According to PBEsol+D3, Ga₄AsP₂Bi [P4̄2m, No. 111] has an energy relative to the composition-weighted average of Ga₄As₃Bi and Ga₄P₃Bi in their P4̄3m forms of 2.415 meV/atom.